Simulation summary

AlN(10-10) slab with a single H adsorbed on every top-layer N and a single OH on every top-layer Al, band of the Al-O stretch of OH bonded to Al (mixed with the bend of OH bonded to Al; 3 modes per cell) at the reacting site before the step O-H* + Hf(NMe2)4 → O-Hf(NMe2)3* + HNMe2, 0.9 nm² supercell | DFT-PBEsol | intensity-weighted ⟨ν̃_harm⟩ 760 cm-1